Computed values

DFT-PBEsol predicts that the band of the bend of CH bonded to two C and Ru (mixed with the C-C stretch of CH bonded to two C and Ru; the 3rd highest in wavenumber of 5 such; 2 modes per cell) at the reacting site before the step O-Ru(C5H5)* + H2O + H2O → O-Ru(OH)* + CpH + H2O (earlier: RuCp2 binds at O-H and loses Cp as CpH) on Q³ α-cristobalite SiO$_2$(101) surface (4.9 SiOH nm⁻²) (simulation cell of 1.6 nm²) (remark: not checked against measurements) has an I$_{IR}$ per cell (E ⊥ surface) of 2.5 km/mol.